{"compound": "SrRu2O6", "space_group": "P-31m", "method": "r2SCAN meta-GGA", "average volume of strontium atoms by Bader partitioning [Å³]": 17.6, "average volume of ruthenium atoms by Bader partitioning [Å³]": 10.0, "average volume of oxygen atoms by Bader partitioning [Å³]": 14.4}
{"compound": "C16H26B2N2O8", "space_group": "P1, triclinic", "method": "r²SCAN+rVV10", "average volume of carbon atoms by Bader partitioning [Å³]": 9.0, "average volume of hydrogen atoms by Bader partitioning [Å³]": 4.9, "average volume of boron atoms by Bader partitioning [Å³]": 2.1, "average volume of oxygen atoms by Bader partitioning [Å³]": 18.2, "average volume of nitrogen atoms by Bader partitioning [Å³]": 10.5}
{"compound": "Ta2Cu", "space_group": "I4/mcm, tetragonal", "method": "r2SCAN meta-GGA", "average volume of tantalum atoms by Bader partitioning [Å³]": 16.6, "average volume of copper atoms by Bader partitioning [Å³]": 14.3}
{"compound": "Cs3Ga2S4", "space_group": "C2/c", "method": "r²SCAN+rVV10", "average volume of cesium atoms by Bader partitioning [Å³]": 38.8, "average volume of gallium atoms by Bader partitioning [Å³]": 15.0, "average volume of sulfur atoms by Bader partitioning [Å³]": 34.8}
{"compound": "TiTaB", "space_group": "Cmcm, orthorhombic", "method": "r2SCAN meta-GGA", "average volume of titanium atoms by Bader partitioning [Å³]": 9.5, "average volume of tantalum atoms by Bader partitioning [Å³]": 19.1, "average volume of boron atoms by Bader partitioning [Å³]": 10.8}
{"compound": "Ba2Pt4AgZn3", "space_group": "P-4m2, tetragonal", "method": "r2SCAN meta-GGA", "average volume of barium atoms by Bader partitioning [Å³]": 23.9, "average volume of platinum atoms by Bader partitioning [Å³]": 24.9, "average volume of silver atoms by Bader partitioning [Å³]": 19.5, "average volume of zinc atoms by Bader partitioning [Å³]": 14.2}
{"compound": "BaCu4As2", "space_group": "R-3m, rhombohedral", "method": "r2SCAN meta-GGA", "average volume of barium atoms by Bader partitioning [Å³]": 26.8, "average volume of copper atoms by Bader partitioning [Å³]": 13.1, "average volume of arsenic atoms by Bader partitioning [Å³]": 23.0}
{"compound": "Cu3Mo2O8(OH)2", "space_group": "P21/c, monoclinic", "method": "r²SCAN+U", "average volume of copper atoms by Bader partitioning [Å³]": 9.3, "average volume of molybdenum atoms by Bader partitioning [Å³]": 11.2, "average volume of oxygen atoms by Bader partitioning [Å³]": 15.4, "average volume of hydrogen atoms by Bader partitioning [Å³]": 2.0}